DFT results

r²SCAN+rVV10 run on La2PdAs2 [P6_3/mmc, hexagonal] finished: E_f = -1.6 eV atom⁻¹
DFT (r2SCAN) run on NiPt3 [Pmmn, orthorhombic] finished: E_f = 0.0 eV atom⁻¹
DFT (r2SCAN) run on BaCuIn6 [P4/mmm, tetragonal] finished: E_f = -0.3 eV atom⁻¹
DFT (r2SCAN) run on Ti2Ni2GeSb [I-42d, tetragonal] finished: E_f = -0.6 eV atom⁻¹
DFT (r2SCAN) run on SrAg2GaSn [I4mm, tetragonal] finished: E_f = -0.4 eV atom⁻¹
DFT (r2SCAN) run on ScMgPd2Al4 [Amm2, orthorhombic] finished: E_f = -0.7 eV atom⁻¹
DFT (r2SCAN) run on ErSeF [Pnma, orthorhombic] finished: E_f = -3.2 eV atom⁻¹
DFT (r2SCAN) run on RhIrPt [P3m1] finished: E_f = 0.0 eV atom⁻¹
DFT (r2SCAN) run on DyNiC2 [Amm2, orthorhombic] finished: E_f = -0.5 eV atom⁻¹
DFT (r2SCAN) run on LaY(PO4)2 [P-3m1, trigonal] finished: E_f = -3.2 eV atom⁻¹
DFT (r2SCAN) run on rubidium aluminum molybdate [P-3m1, trigonal] finished: E_f = -2.4 eV atom⁻¹
r²SCAN+rVV10 run on C11H14N2O5 [P-1, triclinic] finished: E_f = -0.3 eV atom⁻¹
r²SCAN+rVV10 run on Ba4InTe5 [I4] finished: E_f = -1.7 eV atom⁻¹
DFT (r2SCAN) run on Mg2CuSi2 [C2/m, monoclinic] finished: E_f = -0.1 eV atom⁻¹
DFT (r2SCAN) run on LaY2Ir2PtZn3 [Amm2, orthorhombic] finished: E_f = -0.8 eV atom⁻¹
DFT (r2SCAN) run on Hf4MoAl3 [P4/mmm, tetragonal] finished: E_f = -0.3 eV atom⁻¹
r²SCAN+rVV10 run on K2CeBr2Cl4 [C2/m, monoclinic] finished: E_f = -2.2 eV atom⁻¹
DFT (r2SCAN) run on La2Mg16Rh [R3m, rhombohedral] finished: E_f = -0.1 eV atom⁻¹
DFT (r2SCAN) run on Rb2CuCdF6 [P4/mmm, tetragonal] finished: E_f = -2.5 eV atom⁻¹
DFT (r2SCAN) run on YPu3N4 [Cmmm, orthorhombic] finished: E_f = -1.7 eV atom⁻¹
DFT (r2SCAN) run on Ni2Pt [Cmcm] finished: E_f = 0.0 eV atom⁻¹
DFT (r2SCAN) run on MgHf2Co2 [P4/mbm, tetragonal] finished: E_f = -0.2 eV atom⁻¹
r²SCAN+rVV10 run on CaSc2Te4 [Imma, orthorhombic] finished: E_f = -1.6 eV atom⁻¹
DFT (r2SCAN) run on Ti2Mn3Fe [P63/mmc] finished: E_f = -0.1 eV atom⁻¹